First-principles data

When SnPb3O4 (I4mm) is calculated with rVV10, the mean atomic volume is 20.3 A^3/atom.
When BaSrTi2O6 (Fm-3m) is calculated with LDA, the mean atomic volume is 11.9 A^3/atom.